crystal	symmetry	case	theory	remark	result	measured
NbTa	Cmmm	shear strain of +1.5% between the [010] and [001] directions	DFT-PBE	-	density of states within about 0.2 eV of the Fermi level 1.437 states/eV per atom; mean Fermi velocity 5.218 10⁵ m/s; energy relative to the unstrained cell 0.672 meV/atom; shear stress 0.822 GPa	-
TiMo2	I4/mmm	-	DFT-PBE	-	density of states within about 0.2 eV of the Fermi level 0.807 states/eV per atom; mean Fermi velocity 4.756 10⁵ m/s	-
Zr2S2SeTe	P3m1	-	PBE+D3(BJ)	-	density of states within about 0.2 eV of the Fermi level 0.253 states/eV per atom	-
PdNi3In2	P-6m2	-	DFT-r2SCAN	-	density of states within about 0.2 eV of the Fermi level 0.782 states/eV per atom	-
WNb2Ta2B5	R-3m	-	DFT-PBE	-	density of states within about 0.2 eV of the Fermi level 0.258 states/eV per atom	-
gamma-nickel	-	-	DFT-PBE	-	density of states within about 0.2 eV of the Fermi level 1.668 states/eV per atom; mean Fermi velocity 2.846 10⁵ m/s; spin polarisation near the Fermi level -79.20 %; largest spin moment on one atom 0.702 μB	ordered moment = 0.6 μB (fcc, for Ni, 0 K, neutron diffraction)
SiGe	P63/mmc	-	DFT-PBE	-	density of states within about 0.2 eV of the Fermi level 0.371 states/eV per atom; shear modulus (Hill average) 26.58 GPa; Young's modulus (Hill average) 71.05 GPa; energy relative to the Imm2 structure 325.5 meV/atom	-
Al3InCu2	Fmm2	-	DFT-PBEsol	-	density of states within about 0.2 eV of the Fermi level 0.349 states/eV per atom	-
B2NP	P3m1	-	r2SCAN+D3(BJ)-ATM	-	density of states within about 0.2 eV of the Fermi level 0.161 states/eV per atom	-
AlGa	R-3m	-3% (10-10) biaxial strain	DFT-PBE	-	density of states within about 0.2 eV of the Fermi level 0.384 states/eV per atom; mean in-plane stress, positive in tension -1.490 GPa	-
titanium(IV) sulfide	P-3m1	-	DFT (LDA)	-	density of states within about 0.2 eV of the Fermi level 0.208 states/eV per atom; mean Fermi velocity 3.554 10⁵ m/s	-
NbW2CrC4	Pmm2	-	SCAN	-	density of states within about 0.2 eV of the Fermi level 0.354 states/eV per atom	-
K2NiF4-type Ba2RuO4	I4/mmm	-	DFT-PBE	-	density of states within about 0.2 eV of the Fermi level 0.572 states/eV per atom	-
niobium digermanide	I4/mmm	external pressure of 3 GPa	PW91	-	density of states within about 0.2 eV of the Fermi level 0.318 states/eV per atom; mean Fermi velocity 6.787 10⁵ m/s	-
VWC2	Pmm2	-2.25% (100) biaxial strain	DFT-PBE	-	density of states within about 0.2 eV of the Fermi level 0.705 states/eV per atom; mean Fermi velocity 3.144 10⁵ m/s; energy relative to the unstrained cell 22.66 meV/atom; mean in-plane stress, positive in tension -16.74 GPa	-
TiTaC2	P4/mmm	-	WC	-	density of states within about 0.2 eV of the Fermi level 0.295 states/eV per atom; mean Fermi velocity 6.827 10⁵ m/s	-
CuAlSn	I4mm	-	DFT-PBE	-	density of states within about 0.2 eV of the Fermi level 0.376 states/eV per atom; mean Fermi velocity 11.64 10⁵ m/s	-
TaSi4C5	P3m1	-0.75% (0001) biaxial strain	r2SCAN+rVV10	-	density of states within about 0.2 eV of the Fermi level 0.265 states/eV per atom	-
TiSSe	-	two-dimensional structure	GFN1-xTB (tight binding)	-	density of states within about 0.2 eV of the Fermi level 0.319 states/eV per atom	-
Ru3Cr3P2	Pm	in the Mo3Ru3P2 lattice	DFT-PBE	doubtful	density of states within about 0.2 eV of the Fermi level 0.975 states/eV per atom; spin polarisation near the Fermi level 0.92 %; largest spin moment on one atom 2.209 μB	-
TiNbN2	P-6m2	at 4 GPa	DFT-PBEsol	-	density of states within about 0.2 eV of the Fermi level 0.447 states/eV per atom; mean Fermi velocity 3.805 10⁵ m/s	-
manganese mononitride	P63mc	-1% (0001) biaxial strain	DFT-r2SCAN	-	density of states within about 0.2 eV of the Fermi level 0.482 states/eV per atom; mean Fermi velocity 4.006 10⁵ m/s; spin polarisation near the Fermi level 9.42 %; largest spin moment on one atom 2.192 μB	unstrained MnN (θ, tetragonally distorted rocksalt, I4/mmm): ordered moment = 3.3 μB (for Mn, 298 K, neutron powder diffraction)
Cu3In	P-3m1	at 6 GPa	r2SCAN+rVV10	doubtful	density of states within about 0.2 eV of the Fermi level 0.275 states/eV per atom	-
Mo5As4	I4/m	shear strain of +3.38% between the [100] and [001] directions	DFT-PBE	-	density of states within about 0.2 eV of the Fermi level 0.464 states/eV per atom	-